r2SCAN+rVV10 run on Ti4ZnN2 (space group #63) finished: W_ad on Cu(111) (r²SCAN+rVV10) = 3.13 J/m²
r2SCAN+rVV10 run on Zr2Ni2Si3 (space group #12), partner: Cu(111) finished: W_ad on Cu(111) (r²SCAN+rVV10) = 2.82 J/m², r2SCAN+rVV10 wetting ratio with Cu(111) = 0.76, Cu(111) interface energy σ_int from r2SCAN+rVV10 = 0.99 J/m²
r2SCAN+rVV10 run on α-ThSi2-type lanthanum disilicide, partner: Cu(111), face: (0 0 1) finished: W_ad on Cu(111) (r²SCAN+rVV10) = 2.60 J/m², r2SCAN+rVV10 wetting ratio with Cu(111) = 0.699, Cu(111) interface energy σ_int from r2SCAN+rVV10 = 0.39 J/m²
r2SCAN+rVV10 run on Rh2CdSi (space group #123) finished: W_ad on Cu(111) (r²SCAN+rVV10) = 3.88 J/m²